{"formula": "amorphous form of InGaZnO4", "case": "O atom (bonded to 3 In and 1 Zn; 2.98 Å from the defect) at an O vacancy holding two H (charge +2; as one H on metal and a hydroxyl; the missing O was bonded to 1 In, 1 Ga and 1 Zn; nearest metals Ga at 1.8 Å, In at 2.4 Å, Zn at 2.5 Å, Zn at 3.0 Å and Ga at 3.6 Å)", "xc": "r²SCAN", "remark": "not checked against measurements; a learned potential made the glass; without the cell's charged background, about 0.2 eV higher per unit of positive charge; with the core hole its sign may differ", "O 1s XPS binding energy shift (initial-state approximation) referenced to the mean of all O sites in the defect-free film [eV]": 0.29, "O 1s binding energy shift in the initial-state approximation, relative to the same atom without the defect [eV]": 0.03}